Computed values

Within rev-vdW-DF2, Hf(NH)Cl3 adsorbed on Hf/N-terminated HfN(100) is found to have a d(Hf_ads–N_surf), shortest of 2.10 Å, a minimum Hf-Hf bond length between adsorbate and surface of 3.06 Å, a d(Cl_ads–Hf_surf), shortest of 2.62 Å, a d(N_ads–Hf_surf), shortest of 2.13 Å, a d_max(Hf-Cl) within the adsorbate of 2.61 Å and a d(Hf–N) in the adsorbate of 1.98 Å.
The initial uptake of tetrakis(ethylmethylamido)hafnium after the inhibitor butanal (100 Pa; a full layer wherever it stays) on clean W(110) vs. a-Si3N4 bearing 4.3 NH2/nm² and 4.3 NH/nm² (precursor gas at 10 Pa) was studied in transition-state theory on r²SCAN+rVV10 (no better than guessing on published processes) (remark: this method missed its lab check on sticking probabilities; first steps on ideal surfaces, not a film's selectivity; one patch of a glass that a learned potential made; the slab has a lower form; this approach missed its lab check on selectivity; uptake on W(110) may be too high), where its log10[uptake rate on W(110) / uptake rate on Si3N4] at 150 °C equals -24.8, its log10[uptake rate on W(110) / uptake rate on Si3N4] at 250 °C equals -20.7 and its log10[uptake rate on W(110) / uptake rate on Si3N4] at 350 °C equals -17.7.
The reaction O-Hf(NEtMe)3* + H2Se → O-Hf(NEtMe)2(SeH)* + HNEtMe (co-reactant's ligand exchange; following O-H* + Hf(NEtMe)4 → O-Hf(NEtMe)3* + HNEtMe; the grafted Hf is bonded to one O and one OH of the surface) on hydroxylated α-cristobalite SiO2(101) with 4.9 single silanols per nm² (1.63 nm² supercell) was studied in ωB97M-V//r²SCAN+rVV10 (remark: not checked against measurements), where its pre-reaction adsorption energy, negative when bound equals -0.45 eV and its reaction energy from separated reactants to separated products, best site found equals -0.53 eV.
atomic H adsorbed on bare β-Si3N4(0001) (θ = 0.67 nm⁻²) was studied in r²SCAN+rVV10 (remark: the surface is metastable, as it has a lower form), where its net QTAIM charge of the adsorbate equals 0.40 e, its change in vacuum level on adsorption equals -0.14 eV and its modulus of the adsorbate's Hirshfeld-projected spin magnetic moment equals 0.00 μB.
A vacant aluminum site (Va_Al) in Al3Y (space group P63/mmc, no. 194) was studied in RPBE + defect scattering theory (remark: not checked against measurements), where its direction-averaged residual resistivity per atomic percent in the dilute limit equals 38.7 μΩ cm per at.%.
regular Zn-O bond near the a-HfO2/a-InGaZn4O7 interface (0.2 Å into the amorphous HfO2 from interface 1, total charge 0, reaction: among the atoms of Zn-O + HF, a step that breaks Zn-O, Zn-O, Hf-O, Hf-F, Hf-O, Hf-O, Hf-F, Hf-O and O-H and forms Ga-O, Hf-O, Hf-O, Hf-O, Hf-F, Hf-F and O-H) was studied in r²SCAN+rVV10 (remark: one path at one site in one model; not checked against measurements), where its energy of the initial state with respect to the neutral site plus free HF equals -1.44 eV and its EFS relative to neutral site + HF(g) equals -1.03 eV.
Within rev-vdW-DF2//r²SCAN+rVV10, the reaction [C4H9S]* + GaMe3 → Me* + [C4H9S]GaMe2 (GaMe3 = trimethylgallium) at a full inhibitor layer of butanethiol (bound by BuSH → C4H9S* + ½ H2; 5.9 per nm²) on bare Mo(110) (1.54 nm² cell) (remark: not checked against measurements; a higher saddle may lie on the way; from a constrained structure, not a true saddle) is found to have a transition-state energy relative to the separated reactants of 2.31 eV and a ΔE‡ (from the adsorbed state) of 2.65 eV.
Within a collision-limit estimate on ωB97M(2)//PBE0-D3(BJ), the gas-phase reaction ZnClBr → ZnBr + Cl (remark: not checked against measurements) is found to have a common logarithm of an upper bound on the high-pressure-limit rate constant in s⁻¹ at 200 °C of -30.2, a common logarithm of an upper bound on the high-pressure-limit rate constant in s⁻¹ at 300 °C of -22.0 and a common logarithm of an upper bound on the high-pressure-limit rate constant in s⁻¹ at 400 °C of -16.3.
An antimony–silicon defect pair (Sb_Si–Si_i) in silicon (charge 0, spin 1/2, about Cs symmetry, nucleus: Si with 3 Si at 2.30 to 2.34 Å and 1 Sb at 2.45 Å, part of the defect, 2.45 Å from the atom with the most spin) was studied in r²SCAN on HSE06 geometries, where its Voronoi atomic spin population ρ equals 0.005 electrons.
Within r²SCAN+rVV10, the reaction Ge-H* + SiMe3(NMe2) → Ge-SiMe3* + HNMe2 (ligand exchange on a hydrogen-ended surface) on Ge(100)-(2×1):H, one H per surface dimer atom (1.28 nm² supercell) is found to have a zero-point vibrational contribution to the activation energy out of the adsorbed precursor state of 0.12 eV, a ΔE_ZPE of the TS with respect to the separated reactants of 0.13 eV, a ZPE(adsorbed state before reaction) − ZPE(separated reactants) of 0.01 eV and a zero-point vibrational contribution to the energy of reaction, from isolated reactants to isolated products of 0.13 eV.
Interstitial aluminum (Al_i) in Os2Al3 (space group I4/mmm, no. 139) was studied in DFT-r2SCAN (remark: not checked against measurements; uses lower magnetic states in which it wasn't relaxed), where its E_f,eff (300 °C, stoichiometric composition) equals 5.25 eV.
CHNH2(ads) → CHNH(ads) + H(ads) on Si-terminated TaSi2(10-12) was studied in harmonic transition-state theory on r²SCAN+rVV10//rev-vdW-DF2 (remark: the same calculation in rev-vdW-DF2 missed its lab check on barriers; the surface itself rearranges), where its lg(k_fwd/s⁻¹) at 200 °C equals 3.8, its lg(k_fwd/s⁻¹) at 300 °C equals 5.5, its lg(k_fwd/s⁻¹) at 400 °C equals 6.7 and its base-10 logarithm of the per-site reverse rate constant in s⁻¹ at 300 °C and unit coverages equals 1.4.
Within HISS, one N atom replacing one O atom in amorphous In-Ga-Zn oxide (In:Ga:Zn atomic ratio 2:1:1) (O site, originally CN = 4 with r(O–In) = 2.10, 2.17, 2.19, 2.38 Å) (remark: a learned potential made the glass; not checked against measurements, and a related check on crystals missed; a single hole may be bound too weakly; one site in one model; includes a lasting rearrangement of the glass) is found to have an effective correlation energy U of 0.07 eV.
Within r²SCAN+rVV10//rev-vdW-DF2, an adlayer of atomic H on Al/Ru-terminated RuAl(110) (1.01 nm² cell) (remark: not checked against measurements; the slab's lower magnetic state isn't used) is found to have an average formation energy per adsorbed species at 1.0 per square nanometre, relative to H2 in the gas phase of -0.80 eV, an average formation energy per adsorbed species at 3.9 per square nanometre, relative to H2 in the gas phase of -0.84 eV, an average formation energy per adsorbed species at 7.9 per square nanometre, relative to H2 in the gas phase of -0.85 eV, an average formation energy per adsorbed species at 9.9 per square nanometre, relative to H2 in the gas phase of -0.77 eV, an average formation energy per adsorbed species at 11.8 per square nanometre, relative to H2 in the gas phase of -0.72 eV and an average formation energy per adsorbed species at 13.8 per square nanometre, relative to H2 in the gas phase of -0.69 eV.
Within HSE06 on r²SCAN+rVV10 geometries, ZrO2 in the monoclinic P21/c phase (epitaxially strained to the (001) plane of the polar phase at -1% biaxial strain, in its own lowest-energy orientation) (remark: not checked against measurements) is found to have a highest occupied electronic level measured from that of the polar Pca2_1 film, with energies lined up at the anions of -0.10 eV and an E_CBM − E_CBM(polar Pca21 film), aligned at the anions of -0.28 eV.
the gas-phase dissociative ionization e⁻ + AlH(SiH3) → AlH⁺ + SiH3 + 2 e⁻ was studied in PBE0-D3(BJ)//ωB97X-D3(BJ) (remark: not checked against measurements), where its thermodynamic energy threshold E_thr at 0 K equals 9.81 eV.
the gas-phase reaction Be(NEt2)2 → BeH(NEt2) + EtN=CHMe was studied in ωB97M-V//PBE0-D3(BJ) (remark: not checked against measurements; the saddle lies below the separated products), where its enthalpy of activation at 298 K (one step) equals 159.8 kJ/mol, its single-step barrier height in Gibbs free energy at 298 K and 1 bar equals 164 kJ/mol, its single-step barrier height in Gibbs free energy at 500 K and 1 bar equals 166 kJ/mol and its single-step barrier height in Gibbs free energy at 700 K and 1 bar equals 167 kJ/mol.
a neutral O atom interacting with a neutral Fe atom in vacuum (most stable electronic state found within the spin-unrestricted approach) was studied in scalar-relativistic CCSD(T) (remark: unlike r2SCAN's), where its excess of α over β electrons at an interatomic distance of 0.45 Å equals 0.00, its excess of α over β electrons at an interatomic distance of 0.5 Å equals 0.00, its excess of α over β electrons at an interatomic distance of 0.7 Å equals 0.00, its excess of α over β electrons at an interatomic distance of 0.8 Å equals 0.00 and its excess of α over β electrons at an interatomic distance of 1.1 Å equals 0.00.
Within ωB97M-V/C-PCM//B3LYP-D4, the aqueous cleavage of the Si-O bond of Si(CH3)3-OSi(OH)3 (a cluster model of a silylated oxide or low-k film) by OH⁻ with N(CH3)4⁺ (3 further explicit waters, etchant at 1 mol/L, its parts already together, associative path) (remark: this method missed its lab check) is found to have a ΔG‡(25 °C, largest rise from reactants or any earlier minimum) of 87.5 kJ/mol and a log₁₀(k_TST/s⁻¹) per bond (25 °C, [preassociated etchant] = 1 M) of -2.5.
the HF + SiF3(CH2SiH3) reaction yielding SiH3(CH3) + SiF4 in water (undissociated solutes at 1 mol L⁻¹ in pure water, no explicit solvent molecules) was studied in PBE0-D3(BJ)/SMD//B3LYP-D4 (remark: checked against only a few measurements; the continuum hydrates HF too weakly), where its Gibbs free energy of reaction at 25 °C equals -87.0 kJ/mol.
the gas-phase ligand exchange HfCl4 + SiH2Cl2 → HfHCl3 + SiHCl3 was studied in r²SCAN-D4//ωB97X-D3(BJ) (remark: not checked against measurements), where its ΔH of reaction at 298 K equals 108.5 kJ/mol.
A carbon–carbon defect pair (C_Si–C_i) in 4H-silicon carbide (4H polytype, charge +2, Cs symmetry, atom: the other of the defect's two C, with 3 C as neighbours) was studied in DFT-r2SCAN, where its highest local vibrational mode (LVM) frequency with only this atom allowed to move equals 1120 cm⁻¹, its Einstein-oscillator wavenumber ν̃_E for one atom vibrating along its second-stiffest axis in an otherwise rigid lattice equals 920 cm⁻¹ and its lowest vibrational wavenumber from the single-atom partial Hessian (all other atoms frozen) equals 688 cm⁻¹.
A selenium atom occupying an oxygen lattice site (Se_O) in cubic yttria (space group Ia-3, no. 206) was studied in r²SCAN with HSE06 band edges (remark: an unsure finite-size correction; the host's gap may be too narrow), where its (2+/4+) defect level above the top of the valence band equals 1.10 eV and its (2+/4+) defect level below the bottom of the conduction band equals 4.56 eV.
a Pca2_1 HfO2 (011) slab in vacuum (5 cation layers) (c as the polar axis, unpassivated) was studied in r²SCAN+rVV10 (remark: not checked against measurements; the k-mesh can miss a band edge), where its ionization energy at the positive polar face equals 4.66 eV, its IE of the P⁻ face equals 6.21 eV, its E_vac − E_CBM at the positive polar face equals 1.72 eV, its electron affinity (negative polarization face) equals 3.27 eV and its calculated Eg (counting any surface states) equals 2.94 eV.